ScAu on H-terminated diamond(111) by r²SCAN with HSE06 band edges (remark: this method failed its lab check) → Schottky barrier height for electrons 4.11 eV, Schottky barrier height for holes 1.18 eV
junction between GaAs and In₀.₀₆₂₅Al₀.₅₆₂₅Ga₀.₃₇₅As₀.₃₁₂₅P₀.₆₈₇₅ (substrate: GaAs(001)) by HSE06 with spin–orbit coupling → band offset CBM(In₀.₀₆₂₅Al₀.₅₆₂₅Ga₀.₃₇₅As₀.₃₁₂₅P₀.₆₈₇₅) − CBM(GaAs) 0.020 eV, band offset VBM(GaAs) − VBM(In₀.₀₆₂₅Al₀.₅₆₂₅Ga₀.₃₇₅As₀.₃₁₂₅P₀.₆₈₇₅) 0.553 eV, computed bandgap of GaAs 1.304 eV, computed bandgap of In₀.₀₆₂₅Al₀.₅₆₂₅Ga₀.₃₇₅As₀.₃₁₂₅P₀.₆₈₇₅ 1.878 eV
hexagonal CdSe(101̄0) with a tetragonal HgCdTe₂(100) [zincblende (110)] overlayer by r²SCAN+rVV10 → work of separation 0.26 J/m², shortest film–substrate distance 2.77 Å, interface dipole barrier -0.40 eV
a-InLuO₃/GaN stack by r2SCAN meta-GGA (remark: a learned potential made the glass) → gate insulator density ρ_ins 8.138 g/cm³, gate dielectric optical permittivity ε_opt 4.011